Calculated properties

| crystal | symmetry | case | theory | remark | result |
|---|---|---|---|---|---|
| orthorhombic PdNiGe2 | Pmn21, #31 | +1% strain applied along the [100] axis | DFT-r2SCAN | - | density of states N(E) averaged over approximately EF ± 0.2 eV 0.245 states/eV per atom |
| cubic Ni3CdN | Pm-3m, #221 | - | DFT-r2SCAN | - | density of states N(E) averaged over approximately EF ± 0.2 eV 0.589 states/eV per atom |
| hexagonal SiC | P-6m2, #187 | - | DFT-PBE | - | density of states N(E) averaged over approximately EF ± 0.2 eV 0.283 states/eV per atom; average Fermi velocity 10.85 10⁵ m/s; E − E(Pm) 455.1 meV per atom |
| tetragonal PbBiInTe4 | I-4m2, #119 | - | DFT-PBEsol | doubtful | density of states N(E) averaged over approximately EF ± 0.2 eV 0.292 states/eV per atom |
| trigonal TiNbWN3 | P3m1, #156 | - | DFT (LDA) | - | density of states N(E) averaged over approximately EF ± 0.2 eV 0.421 states/eV per atom |
| cubic Pb2SrHfO6 | Fm-3m, #225 | - | DFT-r2SCAN | - | density of states N(E) averaged over approximately EF ± 0.2 eV 1.272 states/eV per atom |
| trigonal Ge2V2O5 | P-3m1, #164 | - | DFT-r2SCAN | - | density of states N(E) averaged over approximately EF ± 0.2 eV 0.418 states/eV per atom; spin polarisation in the vicinity of the Fermi level 68.89 %; max. atomic spin moment ms 1.158 μ_B |
| rhombohedral HgInO2 | R-3m, #166 | - | DFT-r2SCAN | - | density of states N(E) averaged over approximately EF ± 0.2 eV 0.353 states/eV per atom; average Fermi velocity 3.566 10⁵ m/s |
| monoclinic CoPd3GeSi3 | Pm, #6 | - | DFT-r2SCAN | - | density of states N(E) averaged over approximately EF ± 0.2 eV 0.271 states/eV per atom |
| hexagonal Ni6TaGeSi | P-6, #174 | in the unit cell of Pt6TaGeSi | DFT-PBEsol | - | density of states N(E) averaged over approximately EF ± 0.2 eV 0.518 states/eV per atom |
| NbWGeSi3 | Amm2 | - | rev-vdW-DF2 | - | density of states N(E) averaged over approximately EF ± 0.2 eV 0.268 states/eV per atom |
| tetragonal VGeSi | I4mm, #107 | - | DFT-PBE | - | density of states N(E) averaged over approximately EF ± 0.2 eV 0.435 states/eV per atom; average Fermi velocity 4.768 10⁵ m/s |